DFT results

Crystal & Space group & measured & Method & Result \\
\hline
Cd2ZnS2Te & P3m1, #156 & - & PET-OMAD-S+D3(BJ) (machine-learned potential) & elastic stiffness constant C44 13.02 GPa; polycrystalline Poisson's ratio ν (Hill average) 0.375; longitudinal sound velocity v_l (polycrystalline) 3.831 km s⁻¹; S-wave velocity of the polycrystalline material 1.715 km s⁻¹; θ_D from elastic constants 197.3 K \\
BaMgBiH & P3m1, #156 & - & PET-OMAD-S (machine-learned potential) & elastic stiffness constant C44 23.67 GPa; polycrystalline Poisson's ratio ν (Hill average) 0.247; longitudinal sound velocity v_l (polycrystalline) 2.963 km s⁻¹; S-wave velocity of the polycrystalline material 1.717 km s⁻¹; θ_D from elastic constants 191.4 K \\
Sc2ZnO4 & Fd-3m, #227 & - & PBEsol & elastic stiffness constant C44 91.10 GPa; polycrystalline Poisson's ratio ν (Hill average) 0.295 \\
FeCu4Pd4 & I4/mmm, #139 & - & EAM (force field) & elastic stiffness constant C44 65.73 GPa; maximum zone-centre vibrational frequency of the computational cell 224.0 cm-1; polycrystalline Poisson's ratio ν (Hill average) 0.374; longitudinal sound velocity v_l (polycrystalline) 4.447 km s⁻¹; S-wave velocity of the polycrystalline material 1.992 km s⁻¹; θ_D from elastic constants 282.3 K \\
RuCo2Ni & R3m, #160 & - & PET-OMat-S (machine-learned potential) & elastic stiffness constant C44 94.45 GPa; polycrystalline Poisson's ratio ν (Hill average) 0.278; longitudinal sound velocity v_l (polycrystalline) 5.942 km s⁻¹; S-wave velocity of the polycrystalline material 3.294 km s⁻¹; θ_D from elastic constants 480.0 K \\
BaMgAuAg & R3m, #160 & - & PET-MAD-S 1.6 (machine-learned potential) & elastic stiffness constant C44 15.97 GPa; polycrystalline Poisson's ratio ν (Hill average) 0.302; longitudinal sound velocity v_l (polycrystalline) 3.080 km s⁻¹; S-wave velocity of the polycrystalline material 1.641 km s⁻¹; θ_D from elastic constants 180.6 K \\
Mg2SeI2 & P-3m1, #164 & - & r²SCAN+D3(BJ) & elastic stiffness constant C44 7.34 GPa; polycrystalline Poisson's ratio ν (Hill average) 0.251 \\
W5As4 & I4/m, #87 & - & PET-MAD-S 1.6 (machine-learned potential) & elastic stiffness constant C44 99.15 GPa; polycrystalline Poisson's ratio ν (Hill average) 0.281; longitudinal sound velocity v_l (polycrystalline) 4.599 km s⁻¹; S-wave velocity of the polycrystalline material 2.540 km s⁻¹; θ_D from elastic constants 329.4 K \\
InSbSe2 & R-3m & - & PET-OMAD-S (machine-learned potential) & elastic stiffness constant C44 33.28 GPa; polycrystalline Poisson's ratio ν (Hill average) 0.334; longitudinal sound velocity v_l (polycrystalline) 3.407 km s⁻¹; S-wave velocity of the polycrystalline material 1.702 km s⁻¹; θ_D from elastic constants 191.4 K \\
Fe8Al3 & R-3m, #166 & - & SevenNet-l3i5 (machine-learned potential) & elastic stiffness constant C44 49.01 GPa; polycrystalline Poisson's ratio ν (Hill average) 0.345; longitudinal sound velocity v_l (polycrystalline) 5.690 km s⁻¹; S-wave velocity of the polycrystalline material 2.764 km s⁻¹; θ_D from elastic constants 403.7 K \\
Ti3Mo2 & R-3m, #166 & Ti0.6Mo0.4 (alloy, bcc (β), Im-3m): Debye temperature 365 K (calorimetric, low-temperature specific heat) & EAM (force field) & elastic stiffness constant C44 55.34 GPa; polycrystalline Poisson's ratio ν (Hill average) 0.298; longitudinal sound velocity v_l (polycrystalline) 5.953 km s⁻¹; S-wave velocity of the polycrystalline material 3.192 km s⁻¹; θ_D from elastic constants 414.3 K \\
Pd5Ni & R32, #155 & - & MACE-MPA-0 (machine-learned potential) & elastic stiffness constant C44 41.64 GPa; polycrystalline Poisson's ratio ν (Hill average) 0.358; longitudinal sound velocity v_l (polycrystalline) 4.387 km s⁻¹; S-wave velocity of the polycrystalline material 2.063 km s⁻¹; θ_D from elastic constants 281.2 K \\
Sr4CaS5 & I4/mmm & - & PET-OMAD-S (machine-learned potential) & elastic stiffness constant C44 25.19 GPa; polycrystalline Poisson's ratio ν (Hill average) 0.239; longitudinal sound velocity v_l (polycrystalline) 5.240 km s⁻¹; S-wave velocity of the polycrystalline material 3.068 km s⁻¹; θ_D from elastic constants 342.8 K \\
ScCuIn & P63/mmc, #194 & - & PET-OMat-S (machine-learned potential) & elastic stiffness constant C44 34.73 GPa; polycrystalline Poisson's ratio ν (Hill average) 0.294; longitudinal sound velocity v_l (polycrystalline) 4.469 km s⁻¹; S-wave velocity of the polycrystalline material 2.413 km s⁻¹; θ_D from elastic constants 300.8 K \\
FeCo3Ga4 & P4/mmm, #123 & - & PET-OMat-S (machine-learned potential) & elastic stiffness constant C44 102.1 GPa; polycrystalline Poisson's ratio ν (Hill average) 0.321 \\
Ta3W2Mo & P4/mmm, #123 & - & MACE-MPA-0 (machine-learned potential) & elastic stiffness constant C44 65.18 GPa; polycrystalline Poisson's ratio ν (Hill average) 0.361; longitudinal sound velocity v_l (polycrystalline) 4.979 km s⁻¹; S-wave velocity of the polycrystalline material 2.323 km s⁻¹; θ_D from elastic constants 302.7 K \\
ZrTa4Nb3N8 & P3m1, #156 & - & HSE06 & elastic stiffness constant C44 221.3 GPa; polycrystalline Poisson's ratio ν (Hill average) 0.229 \\
Ti2SnO6 & P-31m & - & SevenNet-0 (machine-learned potential) & elastic stiffness constant C44 103.5 GPa; polycrystalline Poisson's ratio ν (Hill average) 0.301; longitudinal sound velocity v_l (polycrystalline) 7.741 km s⁻¹; S-wave velocity of the polycrystalline material 4.130 km s⁻¹; θ_D from elastic constants 616.3 K \\
La6IrTe2 & P-62m, #189 & - & MACE-MPA-0 (machine-learned potential) & elastic stiffness constant C44 26.53 GPa; polycrystalline Poisson's ratio ν (Hill average) 0.318; longitudinal sound velocity v_l (polycrystalline) 3.341 km s⁻¹; S-wave velocity of the polycrystalline material 1.724 km s⁻¹; θ_D from elastic constants 184.3 K \\
Y2ZrP3 & I4/mmm & - & PET-OMat-S (machine-learned potential) & elastic stiffness constant C44 44.62 GPa; polycrystalline Poisson's ratio ν (Hill average) 0.237; longitudinal sound velocity v_l (polycrystalline) 6.166 km s⁻¹; S-wave velocity of the polycrystalline material 3.621 km s⁻¹; θ_D from elastic constants 432.3 K \\
Sr2La4Sn3O2 & I4/mmm & - & MACE-MPA-0 (machine-learned potential) & elastic stiffness constant C44 24.10 GPa; polycrystalline Poisson's ratio ν (Hill average) 0.289; longitudinal sound velocity v_l (polycrystalline) 3.754 km s⁻¹; S-wave velocity of the polycrystalline material 2.045 km s⁻¹; θ_D from elastic constants 218.8 K \\
3R-WSe2 & R3m & - & r²SCAN+D3(BJ) & elastic stiffness constant C44 15.37 GPa; polycrystalline Poisson's ratio ν (Hill average) 0.217 \\
Hf4Cr3C2N5 & R3m, #160 & - & PET-OMat-S (machine-learned potential) & elastic stiffness constant C44 75.61 GPa; polycrystalline Poisson's ratio ν (Hill average) 0.287 \\
MnFe4Co & P3m1, #156 & - & SevenNet-0 (machine-learned potential) & elastic stiffness constant C44 32.42 GPa; polycrystalline Poisson's ratio ν (Hill average) 0.359; longitudinal sound velocity v_l (polycrystalline) 5.380 km s⁻¹; S-wave velocity of the polycrystalline material 2.523 km s⁻¹; θ_D from elastic constants 376.4 K \\